According to r²SCAN, Nb2FePt3 in R-3m (remark: not the ground state) has a magnetic moment of 0.67 μB per atom.